First-principles data

monoclinic HfO<sub>2</sub>, complex formed by an Al substitutional on Hf and Cu at an interstitial site, charge +3, spin 1/2, about C1 symmetry, nucleus: O with 3 Hf at 2.14 to 2.20 Å, with the most spin by r²SCAN on HSE06 geometries => C<sub>Q</sub>(¹⁷O) -10.4 MHz, Voronoi spin population of the atom 0.655 electrons
orthorhombic MoN (space group Pnma, orthorhombic), vacancy-assisted Hf migration, Mo-site substitution plus Mo vacancy, b < c < a cell convention by PBEsol on r²SCAN geometries (remark: the same calculation in r2SCAN missed its lab check; the perfect host can distort, which makes this less sure; a structure wasn't relaxed in its final electronic state) => E<sub>a</sub> for diffusion at constant c<sub>v</sub> 2.92 eV
sapphire (Al<sub>2</sub>O<sub>3</sub>), complex formed by a Ga substitutional on Al and a Si substitutional on Al, charge +1, atom: Ga with 6 O at 1.88 to 2.18 Å, part of the defect by HSE06 ΔSCF on r²SCAN geometries (remark: such values missed their lab check, which had only other elements) => Ga 2p core-level shift with respect to Ga_Al in the 0 charge state 0.45 eV
4H-SiC (space group P63mc), S on C's site next to a vacancy of Si, 4H polytype, charge -1, C1 but nearly Cs symmetry by HSE06 at r²SCAN's lattice => interatomic distance d_S–Si from the defect S, averaged over 3 adjacent Si atoms 2.174 Å